Relaxed structures from a DFT study of B on Ga's site at the Ga core of the 90° Shockley partial in GaAs (F-43m)

They can include metastable forms and reference structures, such as a clean host or a free molecule. Learned potentials proposed many of the starting structures, and made any amorphous part.

The defect in the dipole's cell (As288BGa287, charge +2), relaxed in r2SCAN:
576
Lattice="19.6274 -19.6999 0.0151 21.968 19.6999 -0.0305 0 0 16.0337" pbc="T T T"
As 20.444 -16.825 0.018
Ga 22.734 -15.992 0.023
As 15.68 -13.534 0.013
As 22.624 -13.537 0.013
Ga 18.001 -12.71 0.014
Ga 24.902 -12.673 0.005
As 10.979 -10.259 0.024
As 17.967 -10.249 0.007
Ga 20.287 -9.435 0.005
As 20.323 -6.975 0
Ga 22.641 -6.153 -0.003
Ga 29.508 -6.21 0.016
Ga 8.612 -6.11 0.021
As 29.564 -3.752 0.008
As 8.537 -3.638 0.028
Ga 3.817 -2.868 0.023
Ga 1.115 0.417 0.032
As 35.448 2.822 0.005
As 7.695 2.906 0.032
Ga 37.76 3.708 -0.008
Ga 16.573 3.755 0.023
As 30.601 6.1 0.03
As 16.691 6.181 -0.007
As 23.582 6.166 -0.008
Ga 12.159 6.92 0.008
Ga 19 6.984 -0.009
Ga 25.915 6.978 -0.001
Ga 32.939 6.95 0.001
As 12.151 9.36 0.01
As 19.015 9.428 -0.002
As 25.952 9.441 -0.002
Ga 14.429 10.196 0.026
Ga 21.316 10.26 -0.007
Ga 28.279 10.265 0.012
As 21.28 12.715 -0.01
As 28.26 12.735 -0.002
Ga 16.688 13.456 -0.01
Ga 23.585 13.541 -0.01
As 23.479 15.997 -0.017
Ga 18.85 16.793 -0.018
As 3.466 -0.416 0.098
Ga 8.018 0.446 0.11
Ga 14.367 0.734 0.055
Ga 30.586 3.615 0.083
As 14.404 12.633 0.067
Ga 31.874 -3.022 0.214
As 14.165 3.13 0.186
As 32.431 -0.632 0.724
As 34.725 -0.623 1.742
Ga 11.169 0.732 1.747
As 12.224 -3.607 1.888
As 28.791 -0.481 1.943
Ga 24.328 0.428 1.924
As 11.198 3.163 1.941
As 16.989 -16.819 2.015
Ga 19.293 -15.985 2.021
As 19.171 -13.532 2.016
As 26.043 -13.497 1.996
Ga 14.472 -12.751 2.019
Ga 21.474 -12.713 2.014
As 14.465 -10.266 2.012
As 21.438 -10.258 2.007
As 28.304 -10.247 1.989
Ga 30.62 -9.518 1.999
Ga 9.813 -9.406 2.033
Ga 16.799 -9.438 2.014
Ga 23.738 -9.431 2.007
As 30.609 -7.093 2.004
As 16.839 -6.966 2.015
As 23.768 -6.98 2.001
As 9.821 -6.912 2.024
Ga 19.178 -6.158 2.005
Ga 26.072 -6.173 1.997
Ga 12.169 -6.095 1.958
As 5.033 -3.668 2.033
As 19.305 -3.695 2.006
As 26.165 -3.717 1.992
Ga 35.107 -3.042 2.007
Ga 14.641 -2.872 1.964
Ga 21.645 -2.861 1.993
Ga 28.472 -2.939 2.008
As 15.072 -0.417 2.032
As 21.969 -0.413 1.974
Ga 17.447 0.428 1.986
Ga 39.275 0.428 1.975
As 4.255 2.873 2.011
As 17.693 2.874 1.99
As 24.629 2.873 1.979
Ga 34.157 3.568 2.009
Ga 20.016 3.704 1.988
Ga 27.007 3.667 1.993
Ga 6.499 3.768 1.986
B 13.214 3.811 1.997
As 13.26 5.945 1.994
As 27.086 6.136 1.998
As 34.101 6.069 1.997
As 20.122 6.154 1.995
Ga 15.526 6.91 2.006
Ga 29.435 6.936 2.04
Ga 8.691 7.029 1.953
Ga 22.436 6.989 1.996
As 15.549 9.359 2.019
As 22.471 9.445 1.998
As 29.459 9.425 2.016
Ga 17.847 10.204 2.003
Ga 24.788 10.271 2
As 17.821 12.659 2.004
As 24.765 12.732 1.997
Ga 20.108 13.508 1.995
Ga 27.084 13.568 2.004
As 20.003 15.965 1.984
Ga 22.284 16.809 1.984
As 21.964 19.267 1.991
Ga 32.891 -6.309 2.112
Ga 7.352 -2.793 2.066
Ga 4.671 0.429 2.078
As 31.708 2.767 2.136
As 32.855 -3.879 2.237
As 7.079 -0.334 2.222
Ga 31.035 0.392 2.451
As 11.731 -0.406 3.801
As 14.159 3.018 3.751
Ga 11.132 -2.831 3.941
As 38.08 -0.435 3.918
Ga 27.646 0.401 3.897
Ga 35.696 0.41 3.881
As 20.448 -16.825 4.023
Ga 22.737 -15.993 4.031
As 15.677 -13.546 4.018
As 22.618 -13.543 4.019
Ga 17.999 -12.719 4.018
Ga 24.904 -12.715 4.016
As 10.98 -10.27 4.03
As 17.97 -10.259 4.014
As 24.862 -10.272 4.009
Ga 27.155 -9.472 3.998
Ga 13.304 -9.403 4.012
Ga 20.289 -9.442 4.011
As 20.326 -6.983 4.005
As 27.157 -7.041 4.002
As 13.322 -6.912 3.994
Ga 29.47 -6.342 4.007
Ga 22.64 -6.155 4.002
Ga 15.674 -6.115 4.013
Ga 8.663 -6.03 4.037
As 29.462 -3.927 3.997
As 36.238 -3.777 4.029
As 22.759 -3.7 3.995
As 15.766 -3.637 4.016
As 8.669 -3.518 4.045
Ga 3.787 -2.878 4.025
Ga 18.153 -2.855 3.999
Ga 25.074 -2.876 3.991
As 3.459 -0.422 4.026
As 18.467 -0.406 4.033
As 25.345 -0.424 3.964
Ga 1.134 0.42 3.999
Ga 20.842 0.424 3.989
Ga 13.997 0.547 4.006
As 28.145 2.824 4.02
As 21.134 2.871 3.989
As 35.419 2.853 3.997
As 7.62 3.003 3.988
Ga 16.524 3.715 3.953
Ga 23.476 3.703 3.986
Ga 37.758 3.696 3.981
Ga 9.887 3.865 3.969
As 16.68 6.151 4.006
As 23.589 6.162 3.994
As 9.833 6.273 3.96
Ga 12.154 6.947 3.966
Ga 32.94 6.935 4.011
Ga 18.985 6.969 3.999
Ga 25.923 6.983 3.999
As 12.145 9.386 3.979
As 19.008 9.414 4.003
As 25.965 9.452 4
Ga 14.437 10.182 4.029
Ga 21.308 10.252 4.001
Ga 28.297 10.289 4.012
As 21.272 12.705 3.999
As 28.299 12.775 4.005
Ga 16.688 13.472 4.014
Ga 23.574 13.531 3.997
As 23.46 15.985 3.99
Ga 18.852 16.812 3.981
Ga 30.57 3.606 4.132
As 30.595 6.092 4.073
As 14.422 12.61 4.072
Ga 31.67 -3.049 4.241
Ga 8.059 0.611 4.34
As 31.154 -0.644 4.769
Ga 10.263 0.621 5.443
As 28.85 -0.629 5.756
As 34.782 -0.486 5.929
Ga 39.256 0.417 5.932
As 10.938 2.939 5.936
Ga 13.213 3.754 5.919
As 16.965 -16.827 6.02
Ga 19.276 -15.997 6.025
As 19.161 -13.541 6.025
As 26.042 -13.503 6.031
Ga 14.51 -12.708 6.024
Ga 21.467 -12.722 6.024
As 21.43 -10.267 6.018
As 14.485 -10.239 6.012
As 28.306 -10.246 6.003
Ga 30.622 -9.515 6.006
Ga 9.815 -9.407 6.035
Ga 16.814 -9.423 6.015
Ga 23.73 -9.442 6.012
As 30.612 -7.08 6.024
As 16.85 -6.958 6.004
As 23.754 -6.993 6.009
As 9.823 -6.913 6.037
Ga 19.185 -6.151 6.005
Ga 26.058 -6.201 6.006
Ga 12.168 -6.069 6.016
As 26.126 -3.756 6.005
As 4.993 -3.707 6.024
As 19.308 -3.692 5.993
As 12.217 -3.573 6.021
Ga 28.427 -3.034 5.981
Ga 35.082 -2.95 6.016
Ga 21.647 -2.863 5.996
Ga 7.292 -2.819 6.038
Ga 14.616 -2.751 6.024
As 21.962 -0.414 5.988
Ga 17.3 0.438 6.041
Ga 24.291 0.438 5.979
As 4.253 2.88 6.018
As 17.638 2.878 5.967
As 24.607 2.881 5.999
Ga 19.977 3.694 5.977
Ga 26.97 3.694 5.996
Ga 34.238 3.685 6.04
Ga 6.519 3.759 6.022
As 20.116 6.148 6
As 34.155 6.148 6.014
As 13.255 6.184 5.993
As 27.073 6.154 6.011
Ga 8.694 7.026 5.984
Ga 15.557 6.97 6.015
Ga 22.431 6.976 5.998
Ga 29.418 6.965 6.049
As 15.576 9.405 6.034
As 22.465 9.432 6.002
As 29.454 9.443 6.025
Ga 17.871 10.224 6.009
Ga 24.781 10.253 6.004
As 17.841 12.667 6.007
As 24.748 12.712 6.001
Ga 20.119 13.529 6.001
Ga 27.063 13.538 6.004
As 20.009 15.986 5.99
Ga 22.291 16.825 5.994
As 21.986 19.284 5.973
Ga 32.901 -6.299 6.086
As 6.737 -0.408 6.128
As 14.894 -0.278 6.13
Ga 4.46 0.417 6.073
As 32.869 -3.865 6.168
As 31.909 2.819 6.152
Ga 32.554 0.437 6.459
As 10.172 -0.399 7.702
Ga 10.804 -2.789 7.931
As 25.497 -0.42 7.922
Ga 27.896 0.413 7.89
Ga 35.937 0.386 7.885
As 20.441 -16.825 8.031
Ga 22.731 -15.993 8.031
As 15.682 -13.534 8.032
As 22.622 -13.538 8.029
Ga 18.002 -12.71 8.032
Ga 24.901 -12.679 8.023
As 10.98 -10.258 8.042
As 17.968 -10.247 8.024
As 24.879 -10.236 8.017
Ga 13.312 -9.421 8.019
Ga 20.288 -9.433 8.022
Ga 27.179 -9.426 8.006
As 20.322 -6.972 8.015
As 27.201 -6.983 8.012
As 13.352 -6.943 7.997
Ga 22.64 -6.15 8.014
Ga 29.511 -6.216 8.023
Ga 8.59 -6.128 8.041
Ga 15.694 -6.124 8.003
As 29.567 -3.756 8.021
As 36.232 -3.795 8.005
As 8.497 -3.669 8.046
As 15.815 -3.656 7.983
As 22.76 -3.689 8.005
Ga 3.808 -2.868 8.041
Ga 18.181 -2.859 7.998
Ga 25.081 -2.861 8.002
As 18.521 -0.415 7.978
As 38.238 -0.437 7.974
Ga 20.845 0.43 7.976
As 35.451 2.823 8.023
As 7.632 2.881 8.014
As 21.113 2.877 7.988
As 28.177 2.852 7.98
As 14.349 3.018 7.964
Ga 23.454 3.71 7.996
Ga 37.765 3.707 8.011
Ga 9.864 3.792 7.951
Ga 16.632 3.762 7.999
As 30.6 6.1 8.048
As 9.836 6.219 7.97
As 16.712 6.192 8.015
As 23.577 6.162 8.008
Ga 12.132 6.994 7.996
Ga 19.006 6.998 8.008
Ga 25.909 6.973 8.015
Ga 32.938 6.951 8.019
As 12.135 9.416 8.001
As 19.025 9.441 8.015
As 25.944 9.433 8.014
Ga 14.432 10.21 8.038
Ga 21.323 10.267 8.008
Ga 28.27 10.253 8.029
As 21.282 12.72 8.007
As 28.243 12.719 8.016
Ga 16.691 13.465 8.005
Ga 23.584 13.542 8.007
As 23.474 15.997 8.001
Ga 18.855 16.799 7.999
As 3.45 -0.417 8.116
Ga 1.107 0.416 8.051
Ga 7.887 0.403 8.112
Ga 30.584 3.614 8.101
As 14.407 12.645 8.081
Ga 31.876 -3.022 8.229
Ga 13.872 0.643 8.25
As 32.433 -0.632 8.74
Ga 11.645 0.626 9.329
As 34.726 -0.62 9.759
As 12.237 -3.567 9.878
Ga 24.328 0.43 9.933
As 10.973 2.943 9.923
As 16.995 -16.817 10.035
Ga 19.302 -15.984 10.042
As 19.173 -13.532 10.034
As 26.044 -13.505 10.013
Ga 14.472 -12.747 10.036
Ga 21.477 -12.714 10.032
As 14.466 -10.262 10.029
As 21.44 -10.258 10.024
As 28.303 -10.247 10.005
Ga 30.613 -9.503 10.015
Ga 9.815 -9.398 10.05
Ga 16.798 -9.428 10.027
Ga 23.741 -9.432 10.023
As 30.608 -7.081 10.022
As 16.835 -6.953 10.022
As 23.769 -6.979 10.017
As 9.828 -6.903 10.037
Ga 19.175 -6.15 10.018
Ga 26.073 -6.17 10.014
Ga 12.173 -6.056 9.966
As 19.301 -3.687 10.013
As 26.164 -3.715 10.008
Ga 35.108 -3.038 10.024
Ga 21.641 -2.854 10.005
Ga 28.474 -2.946 10.024
Ga 14.674 -2.801 9.978
As 28.788 -0.485 9.958
As 15.217 -0.388 10.017
As 21.974 -0.406 9.972
Ga 17.505 0.424 10.012
Ga 39.285 0.431 10
As 4.239 2.871 10.027
As 17.707 2.876 10.002
As 24.616 2.877 9.995
Ga 34.158 3.569 10.027
Ga 20.014 3.707 10.007
Ga 26.998 3.668 10.009
Ga 6.486 3.756 9.988
Ga 13.207 3.842 9.967
As 27.084 6.137 10.014
As 34.102 6.07 10.014
As 20.128 6.158 10.011
As 13.275 6.251 10.012
Ga 8.692 7.028 9.963
Ga 15.58 6.998 10.017
Ga 22.437 6.991 10.014
As 15.585 9.427 10.037
As 22.473 9.447 10.015
As 29.461 9.427 10.033
Ga 17.876 10.247 10.02
Ga 24.788 10.27 10.018
As 17.836 12.691 10.022
As 24.762 12.731 10.015
Ga 20.122 13.527 10.013
Ga 27.079 13.565 10.023
As 20.011 15.979 10.004
Ga 22.291 16.818 10.005
As 21.977 19.276 10.024
Ga 32.893 -6.304 10.129
As 5.025 -3.673 10.052
Ga 7.341 -2.8 10.092
Ga 4.645 0.426 10.106
Ga 29.434 6.939 10.057
As 31.707 2.767 10.153
As 32.856 -3.875 10.255
As 7.028 -0.347 10.255
Ga 31.032 0.391 10.466
As 11.776 -0.355 11.658
Ga 11.183 -2.75 11.935
As 38.081 -0.431 11.938
Ga 27.643 0.4 11.912
Ga 35.696 0.412 11.899
Ga 9.845 3.835 11.929
As 20.459 -16.822 12.05
As 15.678 -13.544 12.035
As 22.622 -13.544 12.04
Ga 17.999 -12.716 12.033
Ga 24.908 -12.719 12.031
As 10.981 -10.265 12.046
As 17.969 -10.255 12.026
As 24.866 -10.274 12.027
Ga 27.158 -9.47 12.015
Ga 13.303 -9.392 12.025
Ga 20.289 -9.439 12.026
As 20.324 -6.98 12.019
As 27.158 -7.041 12.02
As 13.322 -6.898 12.004
Ga 29.472 -6.348 12.034
Ga 22.639 -6.152 12.017
Ga 15.678 -6.112 12.028
Ga 8.674 -6.012 12.047
As 29.462 -3.931 12.018
As 36.24 -3.769 12.048
As 22.756 -3.695 12.008
As 15.778 -3.637 12.026
Ga 3.796 -2.875 12.049
Ga 18.167 -2.855 12.02
Ga 25.073 -2.873 12.007
As 18.56 -0.413 12.034
As 25.34 -0.42 11.979
Ga 1.151 0.423 12.039
Ga 14.066 0.443 11.979
Ga 20.899 0.429 12.013
As 28.142 2.824 12.034
As 14.283 2.9 11.988
As 21.129 2.88 12.019
As 35.421 2.854 12.014
As 7.58 2.996 12.019
Ga 16.581 3.702 11.998
Ga 23.472 3.708 12.01
Ga 37.761 3.697 11.999
As 16.685 6.149 12.017
As 23.592 6.167 12.013
As 9.841 6.255 11.956
Ga 32.94 6.939 12.027
Ga 12.132 7.03 12.005
Ga 18.986 6.972 12.013
Ga 25.926 6.987 12.016
As 12.132 9.449 12.023
As 19.015 9.42 12.018
As 25.969 9.457 12.018
Ga 14.442 10.199 12.049
Ga 21.314 10.256 12.019
Ga 28.301 10.297 12.028
As 21.277 12.71 12.017
As 28.308 12.783 12.02
Ga 16.692 13.482 12.034
Ga 23.579 13.535 12.016
As 23.466 15.99 12.011
Ga 18.855 16.817 12
Ga 22.751 -15.993 12.058
As 8.704 -3.499 12.054
As 3.482 -0.417 12.081
Ga 30.567 3.607 12.147
As 30.595 6.094 12.089
As 14.425 12.624 12.093
Ga 31.669 -3.05 12.259
Ga 8.066 0.609 12.331
As 31.151 -0.645 12.785
Ga 10.337 0.673 13.311
As 28.847 -0.629 13.773
As 34.778 -0.486 13.944
As 10.929 2.976 13.921
As 16.967 -16.826 14.038
Ga 19.279 -15.995 14.045
As 19.161 -13.539 14.042
Ga 14.508 -12.707 14.039
Ga 21.468 -12.721 14.042
As 21.429 -10.265 14.034
As 14.484 -10.237 14.025
As 28.309 -10.25 14.02
Ga 16.814 -9.426 14.03
Ga 23.73 -9.441 14.026
As 16.851 -6.962 14.019
As 23.753 -6.992 14.024
As 9.83 -6.905 14.048
Ga 19.187 -6.156 14.024
Ga 26.057 -6.201 14.024
Ga 12.173 -6.06 14.029
As 26.124 -3.756 14.021
As 5.017 -3.695 14.042
As 19.315 -3.697 14.014
As 12.223 -3.56 14.032
Ga 28.426 -3.034 13.999
Ga 35.08 -2.951 14.035
Ga 21.654 -2.862 14.017
Ga 7.328 -2.822 14.045
As 21.981 -0.415 14.023
Ga 17.437 0.439 14.027
Ga 24.305 0.44 14.008
Ga 39.255 0.418 13.953
As 17.645 2.884 14.038
As 24.613 2.884 14.017
Ga 19.989 3.702 14.027
Ga 26.974 3.696 14.013
Ga 13.2 3.762 13.994
As 34.155 6.148 14.03
As 13.258 6.189 13.999
As 20.119 6.153 14.019
As 27.076 6.158 14.028
Ga 8.701 7.021 13.976
Ga 15.559 6.972 14.017
Ga 22.437 6.981 14.017
As 22.469 9.437 14.022
As 29.457 9.448 14.041
Ga 17.872 10.223 14.022
Ga 24.787 10.259 14.022
As 17.842 12.666 14.025
As 24.758 12.719 14.019
Ga 20.12 13.529 14.019
Ga 27.075 13.548 14.019
As 20.01 15.986 14.008
Ga 22.293 16.825 14.013
As 21.983 19.284 13.995
As 26.049 -13.499 14.052
Ga 30.622 -9.514 14.063
Ga 9.818 -9.401 14.05
As 30.611 -7.079 14.062
Ga 32.9 -6.298 14.109
Ga 14.636 -2.832 14.066
As 15.046 -0.36 14.06
Ga 4.524 0.427 14.12
As 4.273 2.884 14.056
Ga 34.236 3.685 14.055
Ga 6.538 3.766 14.062
Ga 29.421 6.969 14.066
As 15.576 9.406 14.05
As 32.868 -3.865 14.188
As 6.835 -0.4 14.184
As 31.908 2.819 14.166
Ga 32.55 0.437 14.475
As 10.464 -0.314 15.731
As 25.504 -0.421 15.948
Ga 27.9 0.414 15.909
Ga 35.931 0.386 15.9
As 24.876 -10.232 16.033
Ga 13.312 -9.427 16.034
Ga 27.178 -9.431 16.023
As 27.2 -6.987 16.029
As 13.35 -6.949 16.011
Ga 15.699 -6.156 16.03
As 36.229 -3.803 16.022
As 15.831 -3.69 16.024
As 22.763 -3.692 16.025
Ga 18.196 -2.875 16.024
Ga 25.084 -2.862 16.021
Ga 10.861 -2.775 15.981
As 18.528 -0.428 16.021
As 38.228 -0.442 15.987
Ga 20.859 0.426 16.013
As 21.133 2.873 16.019
As 28.182 2.853 15.995
Ga 23.471 3.713 16.019
Ga 9.922 3.83 15.964
As 9.838 6.243 15.982
